[HSE06 hybrid DFT] CoSrN (Cmcm): energy of formation = -0.55 eV/atom
[r2SCAN meta-GGA] MoNa4Se5 (R-3m): energy of formation = -0.75 eV/atom
[r2SCAN meta-GGA] AlO4N (P2_1): energy of formation = -1.43 eV/atom
[r2SCAN+rVV10] SiSeF8 (P3): energy of formation = -2.63 eV/atom
[r2SCAN meta-GGA] In3YO6 (P2_1/c): energy of formation = -2.31 eV/atom
[r2SCAN+U] Ti2HfO5 (Cmcm): energy of formation = -3.40 eV/atom
[r2SCAN meta-GGA] Rh2Mn2H (Cmce): energy of formation = -0.36 eV/atom
[r2SCAN meta-GGA] SnLa3 (Pnma), no spin: energy of formation = -0.51 eV/atom
[r2SCAN meta-GGA] CdRu3W3 (Pbcm): energy of formation = 0.04 eV/atom
[r2SCAN+rVV10] WOI2 (Pm): energy of formation = -0.68 eV/atom
[r2SCAN+rVV10] NbGaCoS4 (Pm): energy of formation = -0.91 eV/atom
[r2SCAN+U] monoclinic WO2: energy of formation = -1.98 eV/atom; vs measured: formation enthalpy -134 kcal/mol
[r2SCAN meta-GGA] Ti8Si (Cmmm): energy of formation = -0.20 eV/atom
[r2SCAN+rVV10] CaBiPO4Cl2 (P-1): energy of formation = -2.35 eV/atom
[r2SCAN meta-GGA] FeMnSi5 (Cmmm): energy of formation = -0.14 eV/atom
[r2SCAN+U+rVV10] Fe3SI4 (P1): energy of formation = -0.36 eV/atom